Simulation summary

crystal & symmetry & theory & bulk modulus [GPa] \\
\hline
Pt7In & Fm-3m & r2SCAN & 244 \\